First-principles data

| Formula | Symmetry | System | Method | Result |
|---|---|---|---|---|
| InScO3 | R3m, no. 160 | - | r²SCAN | density 5.343 g/cc; mean distance to the closest neighbouring atom 2.088 Å; lattice constant a 3.437 Å; unit-cell edge length c 18.94 Å; average of the 6 shortest interatomic distances from the In site 2.236 Å |
| BaCu2GeS4 | I-42m | - | r²SCAN | strong-absorption edge at α = 10 × 10⁴ cm⁻¹ 2.251 eV; reflectance at 589 nm 28.66 %; refractive index n (λ = 589 nm) 3.290; Im(ñ) at 193 nm 1.416 |
| WPd3Cu2 | P4/mmm | +2% biaxial strain in the (001) plane | HSE | mean density of states in a window of roughly ±0.2 eV centred on EF 0.389 states/eV per atom |
| ZrScP4 | P6/mmm, no. 191 | - | HSE | B0 114 GPa |